BaPbNb2O6 [Fm-3m] was studied in r²SCAN, where its density of states within about 0.4 eV of the Fermi energy equals 0.290 states/eV per atom.

A substitutional yttrium impurity at the scandium site (YSc) in NiAs-type ScTe (doped at 1 in 18, biaxially strained by +1% in the (0001) plane) was studied in r²SCAN, where its density of states within about 0.4 eV of the Fermi energy equals 0.682 states/eV per atom.